DFT results

We ran DD-RSH-CAM on Va_O in Al1 N1 O1 Zn1 (Pmc2_1) (remark: further charges may be stable) and found that its double donor level (+/2+) above Ev is 2.05 eV, its double donor level (+/2+) below Ec is 2.41 eV, its donor level (0/+) above Ev is 2.12 eV and its donor level (0/+) below Ec is 2.34 eV.
We ran HSE06 on Dy1 Te2 Tl1 (01-12) (R-3m) (Te termination above TlDy, from the bulk band edges) (remark: 4f levels left out) and found that its valence band maximum below the vacuum level is 4.90 eV.
We ran r2SCAN on the (001) surface of CrCoSi (Pnma) (ending in Cr over Si) and found that its theoretical surface gap is 0.00 eV.
We ran r2SCAN with HSE06 band edges on Va_O in CaTi2O4-type MgAl2O4 (8f lattice site located at 0, 0.27, 0.61) (remark: further charges may be stable) and found that its emission FWHM at 300 K for electron capture in charge state +2 is 0.88 eV.